zincblende aluminum phosphide, substitutional Zr impurity at the Al site (Zr<sub>Al</sub>), q = +1
functional: DFT-HSE06
remark: from a small supercell, whose images affect the defect strongly
interatomic separation r(Zr-P) for the 4 P atoms closest to Zr: 2.51 Å
radial force constant k<sub>r</sub> between Zr and each of its 4 nearest P neighbours: 9.1 eV/Å²